First-principles data

crystal; space group; method; result
Ba2N2O12Si6Sr; P-3; r2SCAN meta-GGA; "average Ba Bader charge 1.67 e; average Sr Bader charge 1.70 e; average Si Bader charge 3.29 e; average O Bader charge -1.66 e; average N Bader charge -2.42 e"
Ca2InZn2; Cmmm; r2SCAN meta-GGA; "average Ca Bader charge 1.33 e; average Zn Bader charge -0.74 e; average In Bader charge -1.19 e"
NiPt2Sn3Y3; P-62m; r2SCAN meta-GGA; "average Y Bader charge 1.73 e; average Ni Bader charge -0.78 e; average Pt Bader charge -1.85 e; average Sn Bader charge -0.23 e"
NSbZr3; Cmcm; r2SCAN meta-GGA; "average Zr Bader charge 1.25 e; average Sb Bader charge -1.80 e; average N Bader charge -1.96 e"
La6Mg23Te; Fm-3m; r2SCAN meta-GGA; "average La Bader charge 1.05 e; average Mg Bader charge -0.21 e; average Te Bader charge -1.49 e"
NiS5Sr2Ta; P2_1; r2SCAN meta-GGA; "average Sr Bader charge 1.53 e; average Ni Bader charge 0.54 e; average Ta Bader charge 2.08 e; average S Bader charge -1.13 e"
RbYO2; R-3m; r2SCAN meta-GGA; "average Rb Bader charge 0.81 e; average Y Bader charge 2.17 e; average O Bader charge -1.49 e"
NiO8S2Sr; R-3; r²SCAN+U; "average Sr Bader charge 1.73 e; average Ni Bader charge 1.48 e; average S Bader charge 4.07 e; average O Bader charge -1.42 e"